First-principles data

With r²SCAN on r²SCAN+rVV10 geometries, we obtain for a Cl atom (bonded to Si of the surface) of reacted BCl3 (split into BCl2F (with F from the slab, with no bond to the surface) and Cl (on Si)) on F–Si(111) (one Si–F bond per top-layer atom) (at a coverage of 0.87/nm²) (remark: an idealized termination; other products may be lower) a Bader effective charge of chlorine in the ground state of -0.71 e, a Bader charge on Cl in the core-hole state, including the charge of the hole of 0.01 e and a number of electrons gained by the adsorbate on core-hole formation from Bader analysis, which overestimates the charge transfer of 0.27. Calculations on a Cl atom (in Cl3Hf; bonded to Hf, and to Hf of the surface) of reacted HfCl4 (split into Cl3Hf (on Hf and O) and Cl (on Hf)) on bare, unpassivated amorphous HfO2 (at a coverage of 0.84/nm²) with r²SCAN on r²SCAN+rVV10 geometries (remark: one small patch, and a learned potential made the glass; other products may be lower) yield a Bader effective charge of chlorine in the ground state of -0.64 e, a Bader charge on Cl in the core-hole state, including the charge of the hole of 0.06 e and a number of electrons gained by the adsorbate on core-hole formation from Bader analysis, which overestimates the charge transfer of 0.22. With r²SCAN on r²SCAN+rVV10 geometries, we obtain for a Cl atom (bonded to Si; Cl-Si 2.04 Å; one of 2 alike) of intact adsorbed Si2Cl6 on bare (-111) surface of monoclinic ZrO2 (at a coverage of 0.75/nm²) (remark: at best metastable, as a reacted form is lower) a Bader effective charge of chlorine in the ground state of -0.72 e, a Bader charge on Cl in the core-hole state, including the charge of the hole of 0.02 e, a number of electrons gained by the adsorbate on core-hole formation from Bader analysis, which overestimates the charge transfer of 0.14 and a difference between the highest and lowest initial-state Cl 2p3/2 shifts of like atoms of 0.06 eV. Calculations on a Cl atom (bonded to Mo) of intact adsorbed MoO2Cl2 on pristine Si0.5Ge0.5(100) with buckled dimers in a p(2×2) arrangement (at a coverage of 0.82/nm²) with r²SCAN on r²SCAN+rVV10 geometries (remark: one random arrangement of the alloy; at best metastable, as a reacted form is lower) yield a Bader effective charge of chlorine in the ground state of -0.48 e.